Simulation summary

- abstraction reaction GaF3 + H → GaF2 + HF in the gas phase: PW6B95-D3(BJ)//ωB97X-D3(BJ) ΔH_r(T = 298 K) -58.3 kJ mol⁻¹